First-principles data

When N-for-Si substitution near the SiO<sub>2</sub>/Si(001) interface (1.5 Å into the Si from interface 2, at a site bonded to 2 O + 2 Si, Fermi level at the VBM of Si, against N2 molecules and Si) is calculated with HSE06 (remark: one site in one model; a nearby site is lower; a lower state of another sort isn't counted; not checked against measurements), the E<sub>f</sub> (q = -3) is 8.20 eV.
When H<sub>2</sub>* → 2 H* on Al-terminated Al<sub>3</sub>Ta(110) at 2.9 I nm⁻² precoverage (slab cell with a surface area of 1.4 nm²) is calculated with r²SCAN+rVV10//rev-vdW-DF2 (remark: not checked against measurements), the surface reaction energy ΔE, each adsorbate in its own cell is -0.63 eV.
We ran r2SCAN on Si-doped InN (P63mc, 6.25% of In sites substituted, 2.0×10²¹ cm⁻³) (periodic neutral impurities, r2SCAN lattice of the undoped host, spin-orbit coupling neglected) (remark: the same calculation in HSE06 missed its lab check) and found that its optical effective mass along the c axis (undoped host, rigid bands, same electron concentration) is 0.549 mₑ and its optical effective mass for E ⊥ c (pure host, rigid bands, equal electron count) is 0.590 mₑ.
When an O atom (bonded to 1 In and 2 Ga at 1.83 to 2.09 Å) (the lower in coupling of 2 such) in amorphous indium gallium oxide with an atomic In:Ga ratio of 1:2 (melt-quench model no. 5, without defects) is calculated with LAK on r²SCAN geometries (remark: such values missed their lab check; a learned potential made the glass; the sign means little, as η is near 1), the ¹⁷O NMR quadrupolar coupling parameter C_Q is -4.56 MHz.
We ran transition-state theory on r²SCAN+rVV10 on the etch step (*Si)GeF3 + HF(g) → *SiH + GeF4(g) (HF breaking the last Ge-Si back bond; once the site has reacted with 2 HF) on hydrogen-passivated Si<sub>0.5</sub>Ge<sub>0.5</sub>(100)-2×1 surface with a single H bonded to every dimer atom (Ge site, reactant r(Ge-F) = 1.73, 1.75, 1.75 Å and r(Ge-Si) = 2.39 Å, rupture of the 2.39 Å bond, A<sub>cell</sub> = 1.22 nm²) (remark: this method missed its lab check on barriers; one random arrangement of the alloy) and found that its log₁₀[r(1 Torr, 25 °C)/s⁻¹] for reaction from the gas phase (r per free site) is -23.2, its log₁₀[r(1 Torr, 250 °C)/s⁻¹] for reaction from the gas phase (r per free site) is -12.0, its log₁₀[r(1 Torr, 600 °C)/s⁻¹] for reaction from the gas phase (r per free site) is -6.0, its base-10 logarithm of the first-order rate constant in s⁻¹ for reaction of the adsorbed reactant at 25 °C is -20.5, its base-10 logarithm of the first-order rate constant in s⁻¹ for reaction of the adsorbed reactant at 250 °C is -6.5 and its base-10 logarithm of the first-order rate constant in s⁻¹ for reaction of the adsorbed reactant at 600 °C is 1.1.
When gaseous Nb(NMe2)3 (name: tris(dimethylamido)niobium) is calculated with G0W0@ωB97X-D3(BJ)//ωB97X-D3(BJ) (remark: not checked against measurements), the binding energy of occupied level 13, counted from the highest, with levels of like energy grouped is 15.1 eV, the binding energy of occupied level 14, counted from the highest, with levels of like energy grouped is 15.3 eV, the binding energy of occupied level 15, counted from the highest, with levels of like energy grouped is 15.8 eV, the binding energy of occupied level 16, counted from the highest, with levels of like energy grouped is 19.6 eV, the binding energy of occupied level 17, counted from the highest, with levels of like energy grouped is 22.6 eV and the binding energy of occupied level 18, counted from the highest, with levels of like energy grouped is 26.8 eV.
When the point defect V<sub>B</sub> in h-boron nitride (space group P6<sub>3</sub>/mmc, hexagonal) (spin-polarized, total moment 1 μB at charge state -2 and 0 μB at charge state -3, not the lowest-energy structure but a metastable one at charge state -2) is calculated with r2SCAN (remark: an unsure charge correction; such values missed their lab check), the Franck–Condon energy E<sub>FC</sub> in final charge state -2, from the ground-state geometry of initial charge state -3 is 1.20 eV and the Franck–Condon energy E<sub>FC</sub> in final charge state -3, from the ground-state geometry of initial charge state -2 is 0.52 eV.
We ran r2SCAN on H<sub>i</sub>–H<sub>i</sub> in rhombohedral lanthanum aluminate (space group R-3c, rhombohedral) (charge 0, Ci symmetry, local vibrational mode: the 3rd highest of 5, mainly a rattling of the whole H2 molecule) and found that its harmonic frequency is 1386 cm^-1 and its harmonic frequency with both H atoms of the defect replaced by D is 987 cm^-1.
When a single Co adatom on Al(111) under 1.5% of biaxial tension is calculated with r²SCAN+rVV10 (remark: not checked against measurements; the adatom is metastable, as it's lower once it enters or rearranges the surface; functionals disagree on its spin), the E<sub>a</sub> for hopping along the fast-diffusion direction is 0.152 eV.
When the reaction GeH3* + H* → GeH2* + H2(g) (elimination from an adsorbed fragment; the group's H leaves with the other site's H) at two bonded surface atoms (Ge-GeH3 and Ge-H) on otherwise H-covered Ge(110) (1.36 nm² cell) is calculated with transition-state theory on HSE06-D3(BJ)//r²SCAN+rVV10 with a CCSD(T) cluster correction (remark: not checked against measurements), the common logarithm of the reaction rate constant over the barrier (s⁻¹) at T = 300 °C is -6.0, the common logarithm of the reaction rate constant over the barrier (s⁻¹) at T = 400 °C is -3.1 and the common logarithm of the reaction rate constant over the barrier (s⁻¹) at T = 500 °C is -1.0.
We ran ωB97X-D3(BJ) on an intermediate in the gas-phase ligand-exchange reaction PtF<sub>6</sub> + SiH<sub>2</sub>I<sub>2</sub> → PtF<sub>5</sub>I + SiH<sub>2</sub>FI (triplet, whose only reacting bonds are the old Pt-F and the new Si-F) and found that its Mayer bond index of the additional F–Si bond joining the two reactants is 0.13, its net Hirshfeld charge on the first reactant moiety is -0.64 e and its integrated spin density on the atoms of reactant 1 is 0.39.
When an O atom (bonded to 3 Ga; to 3 Ga and 1 Zn without the defect; 3.85 Å from the defect) at an O vacancy with one H 3.3 Å away (charge -1; as H on metal; the missing O was bonded to 2 Ga and 1 Zn; the metals nearest to the vacant site are In at 1.5 Å, Ga at 1.8 Å, Zn at 2.1 Å, In at 3.2 Å and Ga at 3.3 Å) in a-In–Ga–Zn–O with cation ratio In:Ga:Zn = 1:2:1 is calculated with r2SCAN (remark: such values missed their lab check; a learned potential made the glass; metals trap two of the electrons, and in HSE06 such forms are almost never as stable as charge +1), the ¹⁷O NMR quadrupolar coupling parameter C_Q is 3.88 MHz and the EFG tensor asymmetry is 0.03.